crystal; case; functional; e²Qq/h (¹⁴N) [MHz]; site spin magnetisation (Voronoi-cell integration) [electrons]
w-AlN; Zn atom occupying an Al lattice site (Zn_Al), charge +1, spin 1, about Cs symmetry, nucleus: N with 3 Al at 1.91 Å and 1 Zn at 2.15 Å, with the most spin, mean of 2 alike; r2SCAN on HSE06 geometries; 4.33; 0.483